{"compound": "ZnVO3F", "space_group": "P21/m", "method": "r2SCAN shifted to the HSE06 gap", "refractive index n (λ → ∞)": 2.19, "ion-clamped dielectric constant": 4.78, "real refractive index (589 nm)": 2.28, "long-wavelength birefringence": 0.222, "birefringence at a wavelength of 589 nm": 0.244, "Abbe number V_d": 17}
{"compound": "monoclinic AgRhF6", "space_group": "P21/c, No. 14", "method": "r2SCAN shifted to the HSE06 gap", "refractive index n (λ → ∞)": 2.68, "ion-clamped dielectric constant": 7.20, "long-wavelength birefringence": 0.809, "birefringence at a wavelength of 589 nm": 1.051, "photon energy at which the direct absorption coefficient reaches 1 μm⁻¹ [eV]": 1.54, "computed absorption onset energy minus bandgap [eV]": 0.00}
{"compound": "Rb4SiO4", "space_group": "C2/c", "method": "r2SCAN shifted to the HSE06 gap", "refractive index n (λ → ∞)": 1.62, "ion-clamped dielectric constant": 2.63, "real refractive index (589 nm)": 1.64, "long-wavelength birefringence": 0.002, "birefringence at a wavelength of 589 nm": 0.002, "Abbe number V_d": 46}
{"compound": "tetragonal Cs3Mg2Br7", "space_group": "I4/mmm, No. 139", "method": "r2SCAN+rVV10 shifted to the HSE06 gap", "refractive index n (λ → ∞)": 1.77, "ion-clamped dielectric constant": 3.15, "real refractive index (589 nm)": 1.81, "long-wavelength birefringence": 0.003, "birefringence at a wavelength of 589 nm": 0.004, "Abbe number V_d": 35}